Calculated properties

compound & symmetry & case & method & result \\
\hline
Cu$_{3}$Ni & Pmm2 & in the Cu$_{3}$Al lattice & HSEsol & D(E) averaged from about 0.2 eV below to about 0.2 eV above E$_{F}$ 0.301 states/eV per atom; average v$_{F}$ 6.880 10⁵ m/s \\
Sn2GeSi2 & R-3m & - & LDA & D(E) averaged from about 0.2 eV below to about 0.2 eV above E$_{F}$ 0.102 states/eV per atom \\
La$_{4}$Ag$_{3}$Zn & P4/mmm & at 4 gigapascals & r²SCAN & D(E) averaged from about 0.2 eV below to about 0.2 eV above E$_{F}$ 0.868 states/eV per atom \\
Mg$_{2}$In & Pmmn & - & AM05+SOC & D(E) averaged from about 0.2 eV below to about 0.2 eV above E$_{F}$ 0.369 states/eV per atom \\
CaCu$_{2}$Sn & P4/mmm & in the CaPd$_{2}$Sn lattice & LDA & D(E) averaged from about 0.2 eV below to about 0.2 eV above E$_{F}$ 0.456 states/eV per atom; average v$_{F}$ 7.081 10⁵ m/s \\
ZrNb$_{2}$W$_{3}$ & P4/mmm & in the MoNb$_{2}$W$_{3}$ lattice & HSE06 & D(E) averaged from about 0.2 eV below to about 0.2 eV above E$_{F}$ 0.810 states/eV per atom \\
LuCu$_{4}$In & F-43m & biaxially strained by +3.6% in the (001) plane & WC & D(E) averaged from about 0.2 eV below to about 0.2 eV above E$_{F}$ 0.124 states/eV per atom; strain energy E$_{s}$ 23.73 meV per atom; average in-plane stress (σ$_{xx}$ + σ$_{yy}$)/2 (tensile > 0) 6.698 GPa \\
YGaAl$_{2}$ & P4/mmm & - & PBEsol+SOC & D(E) averaged from about 0.2 eV below to about 0.2 eV above E$_{F}$ 0.400 states/eV per atom \\